{"compound": "manganese disilicide (001) surface", "space_group": "No. 139", "system": "14.6 Å slab", "method": "DFT-LDA", "work function φ [eV]": 4.73}